Compound & Space group & Case & Theory & Remark & Result \\
\hline
Ni3YLa & Aem2 & H(i) center & DFT-r2SCAN & - & E_bind (single H interstitial) 0.48 eV; partial atomic volume of a single added H atom 2.2 Å^3; H-induced change in net cell magnetic moment (one atom added) 0.00 Bohr magnetons \\
NbC/AlN/GaN heterostructure under −2.4% strain with an 11-monolayer barrier and In in channel monolayer 4 & - & - & DFT-PBEsol & planes in order from the GaN & carrier density per unit area 18.3 10¹²/cm²; mean value of the barrier height 2.11 eV; minimum rumpling of a nitride plane 0.60 Å; electron gas depth 7.94 Å; subband level spacing ΔE_sub 1.18 eV \\
GaLi3Rb2O4 & Ibam & - & DFT-r2SCAN & - & cell volume per atom 13.5 Å^3/atom \\
Al3BO6 & Pmn2_1 & - & DFT-r2SCAN & - & crystallographic density Dx 3.73 g/cm3; energy relative to competing phases 62 meV/atom; cohesive energy 6.48 eV/atom \\
ScLaSi & P4/nmm & - & DFT-PBE & - & cell volume per atom 25.4 Å^3/atom \\
Ni3Sb2Se2 & C2/m & (103)-oriented surface, NSP calculation & DFT-r2SCAN & - & WF 4.95 eV \\
Heusler Co2TiSn & Fm-3m & pair: Sn Ti & PET-OMATPES, in a cluster expansion on structures that the potential relaxed and DFT didn't & - & antisite fraction at 1000 K from an MLIP-based cluster expansion 0.0 %; E_ord (MLIP-CE) 171 meV/atom \\
AlGeSe & R-3m & - & r2SCAN+D4 & - & magnetic moment per atom 0.00 μB/atom \\
NaBaSb & P-62m & - & DFT-r2SCAN & - & crystallographic density Dx 4.39 g/cm3; energy relative to competing phases -76 meV/atom; cohesive energy 2.96 eV/atom \\
Sc2Ti8As11 & P-6m2 & - & DFT-r2SCAN & - & calculated bandgap 0.00 eV \\
CrB-type AlHf & - & (001)-oriented surface & RPBE & - & H adsorption energy (RPBE) -0.67 eV \\
Si: silicon with 3 B added and 4 Si removed, in charge state −2, structure b1d139 & - & - & DFT-r2SCAN & - & E − E_initial -2.80 eV \\